gas-phase reaction Nb(OtBu)5 + H2O → Nb(OH)(OtBu)4 + tBuOH
functional: transition-state theory on ωB97M-V//PBE0-D3(BJ)
remark: not checked against measurements; the saddle lies below the separated products; the reactants first form a complex; the barrier from the reactants' complex may be much higher
log10 of the rate per molecule in s⁻¹ under 100 Pa of the co-reactant (200 °C): 3.2
log10 of the rate per molecule in s⁻¹ under 100 Pa of the co-reactant (300 °C): 2.9
log10 of the rate per molecule in s⁻¹ under 100 Pa of the co-reactant (400 °C): 2.7

gas-phase reaction GeF4 + H2O → GeF3(OH) + HF
functional: transition-state theory on r2SCAN-D4//PBE0-D3(BJ)
remark: not checked against measurements; the barrier from the reactants' complex may be much higher
log10 of the rate per molecule in s⁻¹ under 100 Pa of the co-reactant (200 °C): -1.0
log10 of the rate per molecule in s⁻¹ under 100 Pa of the co-reactant (300 °C): -0.3
log10 of the rate per molecule in s⁻¹ under 100 Pa of the co-reactant (400 °C): 0.3

gas-phase reaction RuCp(dmpd) + H2 → RuCpH + Hdmpd, dmpd: 2,4-dimethylpentadienyl
functional: transition-state theory on ωB97M(2)//PBE0-D3(BJ)
remark: not checked against measurements; the saddle lies below the separated products; oxidative addition wasn't searched
log10 of the rate per molecule in s⁻¹ under 100 Pa of the co-reactant (200 °C): -22.1
log10 of the rate per molecule in s⁻¹ under 100 Pa of the co-reactant (300 °C): -16.3
log10 of the rate per molecule in s⁻¹ under 100 Pa of the co-reactant (400 °C): -12.2

the gas-phase reaction Mo(EtCp)2H2 + H2 → Mo(EtCp)H3 + EtCpH
functional: transition-state theory on ωB97M-V//PBE0-D3(BJ)
remark: not checked against measurements; the saddle lies below the separated products; unsure, as CCSD(T) disagrees; a ground state's spin is unsure; the products need a change of spin; oxidative addition wasn't searched
log10 of the rate per molecule in s⁻¹ under 100 Pa of the co-reactant (200 °C): -28.3
log10 of the rate per molecule in s⁻¹ under 100 Pa of the co-reactant (300 °C): -22.7
log10 of the rate per molecule in s⁻¹ under 100 Pa of the co-reactant (400 °C): -18.7

gas-phase reaction Ti(OMe)4 + SiH4 → TiH(OMe)3 + SiH3(OMe)
functional: transition-state theory on ωB97M-V//PBE0-D3(BJ)
remark: not checked against measurements; the saddle lies below the separated products; a lower saddle may have been missed
log10 of the rate per molecule in s⁻¹ under 100 Pa of the co-reactant (200 °C): -4.0
log10 of the rate per molecule in s⁻¹ under 100 Pa of the co-reactant (300 °C): -2.9
log10 of the rate per molecule in s⁻¹ under 100 Pa of the co-reactant (400 °C): -2.2

gas-phase reaction HfEt4 + NH3 → HfEt3(NH2) + C2H6
functional: transition-state theory on CCSD(T)//PBE0-D3(BJ)
remark: not checked against measurements; the barrier from the reactants' complex may be much higher
log10 of the rate per molecule in s⁻¹ under 100 Pa of the co-reactant (200 °C): -1.1
log10 of the rate per molecule in s⁻¹ under 100 Pa of the co-reactant (300 °C): -0.6
log10 of the rate per molecule in s⁻¹ under 100 Pa of the co-reactant (400 °C): -0.1

gas-phase reaction Ru(hfac)2 + H2O → Ru(OH)(hfac) + Hhfac, hfac: hexafluoroacetylacetonato
functional: transition-state theory on ωB97M-V//PBE0-D3(BJ)
remark: not checked against measurements; the saddle lies below the separated products; a ground state's spin is unsure; a lower saddle may have been missed; the barrier from the reactants' complex may be much higher
log10 of the rate per molecule in s⁻¹ under 100 Pa of the co-reactant (200 °C): -13.6
log10 of the rate per molecule in s⁻¹ under 100 Pa of the co-reactant (300 °C): -10.8
log10 of the rate per molecule in s⁻¹ under 100 Pa of the co-reactant (400 °C): -8.8

gas-phase reaction RuF5 + H2 → RuHF4 + HF
functional: transition-state theory on PBE0-D3(BJ)
remark: not checked against measurements; oxidative addition wasn't searched
log10 of the rate per molecule in s⁻¹ under 100 Pa of the co-reactant (200 °C): -0.3
log10 of the rate per molecule in s⁻¹ under 100 Pa of the co-reactant (300 °C): 0.4
log10 of the rate per molecule in s⁻¹ under 100 Pa of the co-reactant (400 °C): 0.9

gas-phase reaction IrCp(C2H4)2 + NH3 → Ir(NH2)(C2H4)2 + CpH
functional: transition-state theory on ωB97M-V//PBE0-D3(BJ)
remark: not checked against measurements; the saddle lies below the separated products; the barrier from the reactants' complex may be much higher
log10 of the rate per molecule in s⁻¹ under 100 Pa of the co-reactant (200 °C): -17.1
log10 of the rate per molecule in s⁻¹ under 100 Pa of the co-reactant (300 °C): -13.8
log10 of the rate per molecule in s⁻¹ under 100 Pa of the co-reactant (400 °C): -11.5

the gas-phase reaction In(OiPr)3 + H2O → In(OH)(OiPr)2 + iPrOH
functional: transition-state theory on ωB97M-V//PBE0-D3(BJ)
remark: not checked against measurements; the saddle lies below the separated products; the reactants first form a complex; the barrier from the reactants' complex may be much higher; at the collision or kT/h limit
log10 of the rate per molecule in s⁻¹ under 100 Pa of the co-reactant (300 °C): 6.9

gas-phase reaction RhF3 + SiH4 → RhHF2 + SiH3F
functional: transition-state theory on PBE0-D3(BJ)//ωB97M-V
remark: not checked against measurements; the reactants first form a complex; oxidative addition wasn't searched; at the collision or kT/h limit
log10 of the rate per molecule in s⁻¹ under 100 Pa of the co-reactant (400 °C): 6.8

gas-phase reaction Sc(dmap)3 + H2O → Sc(OH)(dmap)2 + Hdmap, dmap: 1-dimethylamino-2-propoxo
functional: transition-state theory on r2SCAN-D4//PBE0-D3(BJ)
remark: not checked against measurements; the saddle lies below the separated products; the reactants first form a complex; the barrier from the reactants' complex may be much higher
log10 of the rate per molecule in s⁻¹ under 100 Pa of the co-reactant (200 °C): 3.9
log10 of the rate per molecule in s⁻¹ under 100 Pa of the co-reactant (300 °C): 3.5
log10 of the rate per molecule in s⁻¹ under 100 Pa of the co-reactant (400 °C): 3.2

the gas-phase reaction MoI3 + NH3 → MoI2(NH2) + HI
functional: transition-state theory on ωB97M-V//PBE0-D3(BJ)
remark: not checked against measurements; the barrier from the reactants' complex may be much higher
log10 of the rate per molecule in s⁻¹ under 100 Pa of the co-reactant (200 °C): -4.0
log10 of the rate per molecule in s⁻¹ under 100 Pa of the co-reactant (300 °C): -2.7
log10 of the rate per molecule in s⁻¹ under 100 Pa of the co-reactant (400 °C): -1.8

gas-phase reaction PH2(tBu) + HF → PH2F + isobutane
functional: transition-state theory on r2SCAN-D4//PBE0-D3(BJ)
remark: not checked against measurements; the barrier from the reactants' complex may be much higher
log10 of the rate per molecule in s⁻¹ under 100 Pa of the co-reactant (200 °C): -23.2
log10 of the rate per molecule in s⁻¹ under 100 Pa of the co-reactant (300 °C): -18.6
log10 of the rate per molecule in s⁻¹ under 100 Pa of the co-reactant (400 °C): -15.4

gas-phase reaction Ga(NEt2)3 + HF → GaF(NEt2)2 + HNEt2
functional: transition-state theory on PBE0-D3(BJ)
remark: not checked against measurements; the reactants first form a complex; the barrier from the reactants' complex may be much higher
log10 of the rate per molecule in s⁻¹ under 100 Pa of the co-reactant (400 °C): 6.2

gas-phase reaction Sn(OEt)4 + H2S → Sn(OEt)3(SH) + EtOH
functional: transition-state theory on ωB97M(2)//PBE0-D3(BJ)
remark: not checked against measurements; the barrier from the reactants' complex may be much higher
log10 of the rate per molecule in s⁻¹ under 100 Pa of the co-reactant (200 °C): 0.8
log10 of the rate per molecule in s⁻¹ under 100 Pa of the co-reactant (300 °C): 1.0
log10 of the rate per molecule in s⁻¹ under 100 Pa of the co-reactant (400 °C): 1.2

gas-phase reaction RhCp(CO)2 + H2 → RhH(CO)2 + CpH
functional: transition-state theory on CCSD(T)//PBE0-D3(BJ)
remark: not checked against measurements; the saddle lies below the separated products; oxidative addition wasn't searched
log10 of the rate per molecule in s⁻¹ under 100 Pa of the co-reactant (200 °C): -13.7
log10 of the rate per molecule in s⁻¹ under 100 Pa of the co-reactant (300 °C): -10.6
log10 of the rate per molecule in s⁻¹ under 100 Pa of the co-reactant (400 °C): -8.4

gas-phase reaction Zr(NMe2)4 + HF → ZrF(NMe2)3 + HNMe2
functional: transition-state theory on ωB97M(2)//PBE0-D3(BJ)
remark: not checked against measurements; the reactants first form a complex; the barrier from the reactants' complex may be much higher
log10 of the rate per molecule in s⁻¹ under 100 Pa of the co-reactant (300 °C): 6.6
log10 of the rate per molecule in s⁻¹ under 100 Pa of the co-reactant (400 °C): 6.0

gas-phase reaction Ru(EtCp)(dmpd) + HF → Ru(dmpd)F + EtCpH, dmpd: 2,4-dimethylpentadienyl
functional: transition-state theory on ωB97M(2)//PBE0-D3(BJ)
remark: not checked against measurements; the saddle lies below the separated products; the barrier from the reactants' complex may be much higher
log10 of the rate per molecule in s⁻¹ under 100 Pa of the co-reactant (200 °C): -16.6
log10 of the rate per molecule in s⁻¹ under 100 Pa of the co-reactant (300 °C): -12.0
log10 of the rate per molecule in s⁻¹ under 100 Pa of the co-reactant (400 °C): -9.0

gas-phase reaction W(OMe)6 + NH3 → W(NH2)(OMe)5 + MeOH
functional: transition-state theory on CCSD(T)//PBE0-D3(BJ)
remark: not checked against measurements; the barrier from the reactants' complex may be much higher
log10 of the rate per molecule in s⁻¹ under 100 Pa of the co-reactant (200 °C): -9.0
log10 of the rate per molecule in s⁻¹ under 100 Pa of the co-reactant (300 °C): -7.2
log10 of the rate per molecule in s⁻¹ under 100 Pa of the co-reactant (400 °C): -5.9

gas-phase reaction Ir(EtCp)(cod) + NH3 → Ir(NH2)(cod) + EtCpH, cod: 1,5-cyclooctadiene
functional: transition-state theory on r2SCAN-D4//ωB97M-V
remark: not checked against measurements; the saddle lies below the separated products; a species has a lower, rearranged form; the barrier from the reactants' complex may be much higher
log10 of the rate per molecule in s⁻¹ under 100 Pa of the co-reactant (200 °C): -13.6
log10 of the rate per molecule in s⁻¹ under 100 Pa of the co-reactant (300 °C): -9.5
log10 of the rate per molecule in s⁻¹ under 100 Pa of the co-reactant (400 °C): -6.7

gas-phase reaction Sb(OEt)3 + H2O → Sb(OH)(OEt)2 + EtOH
functional: transition-state theory on ωB97M(2)//PBE0-D3(BJ)
remark: not checked against measurements; the barrier from the reactants' complex may be much higher
log10 of the rate per molecule in s⁻¹ under 100 Pa of the co-reactant (200 °C): -3.4
log10 of the rate per molecule in s⁻¹ under 100 Pa of the co-reactant (300 °C): -2.5
log10 of the rate per molecule in s⁻¹ under 100 Pa of the co-reactant (400 °C): -1.9

gas-phase reaction TiCp(NMe2)3 + HF → TiCpF(NMe2)2 + HNMe2
functional: transition-state theory on ωB97M-V//PBE0-D3(BJ)
remark: not checked against measurements; the reactants first form a complex; the barrier from the reactants' complex may be much higher
log10 of the rate per molecule in s⁻¹ under 100 Pa of the co-reactant (200 °C): 4.9
log10 of the rate per molecule in s⁻¹ under 100 Pa of the co-reactant (300 °C): 4.3
log10 of the rate per molecule in s⁻¹ under 100 Pa of the co-reactant (400 °C): 3.9

gas-phase reaction WF4 + NH3 → WF3(NH2) + HF
functional: transition-state theory on CCSD(T)//PBE0-D3(BJ)
remark: not checked against measurements; the barrier from the reactants' complex may be much higher
log10 of the rate per molecule in s⁻¹ under 100 Pa of the co-reactant (200 °C): -4.6
log10 of the rate per molecule in s⁻¹ under 100 Pa of the co-reactant (300 °C): -3.3
log10 of the rate per molecule in s⁻¹ under 100 Pa of the co-reactant (400 °C): -2.3